Computed values

compound	symmetry	case	method	remark	shortest Al-Sb bond length at the Al core [Å]	max. Al-Sb bond length, Al core [Å]	shortest Al-Al bond length at the Al core [Å]	largest Al–Al bond distance at the Al core [Å]
AlSb	F-43m	interstitial-type Frank partial dislocation, Burgers vector 1/3⟨111⟩, line along ⟨110⟩, fault plane (111), lowest core structure found, dipole array with cores 23 Å apart	DFT-r2SCAN	not checked against measurements	2.59	2.84	2.68	2.69